Task: estimate the r2SCAN+rVV10 result for rhombohedral LaSbTe3 in R3m, No. 160.
Answer: formation energy -0.90 eV atom⁻¹

Q: What does DFT (r2SCAN) give for tetragonal LiIr2B in P4/mmm, No. 123?
A: The calculated density is 13.82 g cm⁻³, the E_hull (compound itself excluded from the hull) is 516 meV/atom, the cohesive energy is 5.42 eV atom⁻¹ and the total DOS at the Fermi energy is 0.67 per eV per atom.

Task: estimate the r2SCAN+rVV10 result for antiperovskite Sr3SnO in Pm-3m, No. 221.
Answer: modulus of rigidity (G) 42 GPa and E-modulus 98 GPa

Task: estimate the r2SCAN+rVV10 result for CoFeSe3 in C2/c (remark: the magnetic order is undecided).
Answer: net magnetization 0.21 μB/atom

Task: estimate the DFT (r2SCAN) result for monoclinic PdNbO4 in Pc, No. 7.
Answer: calculated density 6.34 g cm⁻³, E_hull (compound itself excluded from the hull) 45 meV/atom, cohesive energy 5.50 eV atom⁻¹ and total DOS at the Fermi energy 0.23 per eV per atom

Task: estimate the DFT (r2SCAN) result for tetragonal Pa2ZnC2 in I4/mmm, No. 139.
Answer: B0 153 GPa

Q: What does DFT (r2SCAN) give for tetragonal BaCoRuO5 in P42/mmc, No. 131?
A: The B0 is 104 GPa.

Task: estimate the r2SCAN+rVV10 result for tetragonal PtSnO4 in I41md, No. 109 (non-spin-polarized).
Answer: calculated density 9.17 g cm⁻³ and cohesive energy 4.79 eV atom⁻¹

Task: estimate the DFT (r2SCAN) result for cubic Ti3Co8ZnSi4 in Pm-3m, No. 221.
Answer: average volume per atom 11.4 Å³/atom

Q: What does r2SCAN+rVV10 give for tetragonal Na2MgAs2 in P4/mbm, No. 127 (remark: the crystal is unstable)?
A: The energy release (−ΔE) on reactive uptake of O2 is 10.78 eV per molecule.

Q: What does r2SCAN+U+rVV10 give for the (100) face of monoclinic FeBrCl2 in C2/c, No. 15?
A: The specific surface energy is 0.11 J/m².

Q: What does DFT (r2SCAN) give for rhombohedral CaScO2 in R-3m, No. 166?
A: The formation energy is -3.14 eV atom⁻¹.

Task: estimate the DFT (r2SCAN) result for tetragonal FeInReO6 in P-421m, No. 113 (remark: not an altermagnet).
Answer: current spin polarization P (maximized over direction) 0.00 %, largest altermagnetic band splitting 0.00 eV and mean altermagnetic spin-splitting energy ⟨ΔE⟩ 0.000 eV

Task: estimate the HSEsol result for trigonal ZnSb2Te4 in P-3m1, No. 164.
Answer: average volume per atom 30.9 Å³/atom

Q: What does DFT (r2SCAN) give for orthorhombic MnCu2 in Pbcm, No. 57?
A: The modulus of rigidity (G) is 54 GPa and the E-modulus is 141 GPa.

Task: estimate the r2SCAN+U result for triclinic NiTiGeO5 in P-1, No. 2.
Answer: largest atomic magnetic moment 1.69 μB, saturation magnetic polarisation Js 0.00 T and ferromagnetic stabilization energy relative to the lowest competing magnetic order -2.2 meV per magnetic atom